DFT results

At the r2SCAN level, MgIn3 (Pm-3m) shows a density of states within about 0.2 eV of the Fermi energy of 0.356 states/eV per atom and a mean Fermi speed of 13.55 10⁵ m/s.
According to LDA, VFeNiGe (F-43m) has a density of states within about 0.2 eV of the Fermi energy of 1.389 states/eV per atom, a mean Fermi speed of 1.388 10⁵ m/s, a spin polarisation of the electronic states near the Fermi level of -34.65 % and a highest spin moment of any atom of 0.569 μB.
At the PBEsol level, PbAl<sub>2</sub>SnO<sub>6</sub> (P4/mmm) shows a density of states within about 0.2 eV of the Fermi energy of 0.241 states/eV per atom.
At the r2SCAN level, zinc-blende GaBi (F-43m) shows a density of states within about 0.2 eV of the Fermi energy of 0.062 states/eV per atom.